With MS1, we obtain for AgPt4U (F-43m, No. 216) (remark: doubtful: the cells may be in different spin or electronic states, so their differences needn't come from the stated change) a near-Fermi-level density of states (DOS, window half-width ≈ 0.2 eV) of 0.985 states/eV per atom.
With r2SCAN, we obtain for Au8Mg (I4/mmm, No. 139) (same cell size and shape as MgPt8) a near-Fermi-level density of states (DOS, window half-width ≈ 0.2 eV) of 0.282 states/eV per atom.
Calculations on CrPTe3 (C2/m, No. 12) with LDA yield a near-Fermi-level density of states (DOS, window half-width ≈ 0.2 eV) of 0.379 states/eV per atom, a spin polarisation in the vicinity of the Fermi level of -8.60 % and a maximum local spin moment of 2.597 μB.
Calculations on Bi3In2Sb (P-6m2, No. 187) (under uniaxial strain of -4.5% in the [0001] direction, other dimensions fixed) with SCAN (remark: doubtful: the k-mesh, or the interpolation on it, may be too coarse) yield a near-Fermi-level density of states (DOS, window half-width ≈ 0.2 eV) of 0.457 states/eV per atom.
Calculations on Ti3VN4 (Cmmm) (-0.75% biaxial strain in the (001) plane) with r2SCAN yield a near-Fermi-level density of states (DOS, window half-width ≈ 0.2 eV) of 0.467 states/eV per atom, a strain energy per atom of 2.212 meV per atom and a direction-averaged in-plane stress σip (positive for tension) of -4.867 GPa.
With PBEsol, we obtain for NiPt2Co2Fe5 (P4mm, No. 99) ((100) plane strained biaxially by +2.4%) a near-Fermi-level density of states (DOS, window half-width ≈ 0.2 eV) of 0.848 states/eV per atom, a spin polarisation in the vicinity of the Fermi level of -57.93 %, a maximum local spin moment of 2.891 μB, a strain energy per atom of 15.52 meV per atom and a direction-averaged in-plane stress σip (positive for tension) of 8.540 GPa.
With HSEsol, we obtain for AlNb4GeC2 (P-6m2, No. 187) a near-Fermi-level density of states (DOS, window half-width ≈ 0.2 eV) of 0.247 states/eV per atom, a VRH shear modulus G of 125.1 GPa, a VRH Young's modulus of 313.0 GPa, an elastic stiffness c11 of 342.8 GPa, an elastic stiffness c12 of 115.3 GPa and an elastic stiffness c13 of 162.1 GPa.
With LDA, we obtain for PtTiSe4 (P2/m, No. 10) (at 1.5 gigapascals) a near-Fermi-level density of states (DOS, window half-width ≈ 0.2 eV) of 0.359 states/eV per atom.